| Formula | Symmetry | System | Theory | Remark | Log10 of the vacancies per host atom needed to trap half of the S (100 °C) | Log10 of the vacancies per host atom needed to trap half of the S (400 °C) | Log10 of the vacancies per host atom needed to trap half of the S (800 °C) |
|---|---|---|---|---|---|---|---|
| TaC | Fm-3m | S trapped at a vacancy of C | r²SCAN+rVV10 on rescaled r²SCAN geometries | not checked against measurements; the small cell strains the interstitial, raising its energy | -80.2 | -44.1 | -27.4 |